DFT results

According to DD-PBE0 on HSE06 geometries, the Hf_Al-Zn_Al associate in sapphire (Al2O3) (-1 charge state, S = 1/2, symmetry close to C1) has a summed spin population Σρ(Al) of 0.04 electrons, a summed spin population Σρ(Hf) of 0.66 electrons, a summed spin population Σρ(O) of 0.29 electrons and a summed spin population Σρ(Zn) of 0.01 electrons.